unsupported (011) nanosheet comprising 8 cationic layers of m-Hf<sub>0.5</sub>Zr<sub>0.5</sub>O<sub>2</sub> (P21/c), Hf and Zr in alternate planes, with 2 H2O taken up on each face per 38 Å² cell | r2SCAN+rVV10 (remark: not checked against measurements; sensitive to the arrangement of H) | mean bond length of OH bound to 3 cations (at the face with the higher vacuum level): 2.26 Å | mean Bader charge of OH bound to 3 cations (at the face with the higher vacuum level): -0.69 e